First-principles data

rhombohedral Ti3MnSe8 in R-3m, rhombohedral by r2SCAN+rVV10 => largest site-resolved magnetic moment 3.30 Bohr magnetons, saturation magnetization 0.14 T, modulus of the electron spin polarization P(EF) 56 %, E(lowest non-FM order) − E(FM) 10 meV per magnetic atom